crystal; symmetry; system; theory; result
Ba6PtNi; P-31c; substitutional Pd on the Pt site (Pd_{Pt}), 1 in 4; SCAN+rVV10; density of states within about 0.4 eV of the Fermi energy 0.818 states/eV per atom
CdZn7S6Se2; P1; substitutional As on the Se site (As_{Se}) (next to 4 Zn), 1 in 4; r2SCAN; energy of substitution 2.24 eV
MgCd2Hg2Te5; R3m; (11-20) slab, 9.2 Å film; HSE06; E_vac − E_CBM 3.82 eV
Rh7Ni; Fm-3m; neutral Rh vacancy (V_{Rh}) (next to 2 Ni and 10 Rh), 32-atom cell, Ni-rich; PBEsol; formation enthalpy 1.96 eV